ZnPb$_4$Se$_2$Te$_3$ (space group R3m, No. 160), constrained to the Pb$_4$CdSe$_2$Te$_3$ lattice
functional: r2SCAN meta-GGA
lowest optical phonon at the zone centre (negative if imaginary): -32.21 cm⁻¹

RhMo$_2$Nb$_2$Ta (space group I4mm, No. 107), pressurized to 12 GPa
functional: r2SCAN meta-GGA
lowest optical phonon at the zone centre (negative if imaginary): 78.23 cm⁻¹